DFT results

1. β-Ga2O3 (space group C2/m), Be migration by the interstitial mechanism, path: the lowest for long-range travel along one line, charge +2: HSE06 (remark: not checked against measurements) lowest principal value of the saddle's elastic dipole less the ground state's orientation average (positive if it expands the crystal) -1.4 eV, middle principal value of the saddle's elastic dipole less the ground state's orientation average (positive if it expands the crystal) 1.7 eV, highest principal value of the saddle's elastic dipole less the ground state's orientation average (positive if it expands the crystal) 6.2 eV
2. WSi2 (space group I4/mmm), Ag migration by the vacancy mechanism, on Si's site, paired with a vacancy of Si: RPBE on r²SCAN geometries (remark: the same calculation in r2SCAN missed its lab check; may not be converged with the cell's size) activation energy of diffusion at a fixed vacancy concentration 0.84 eV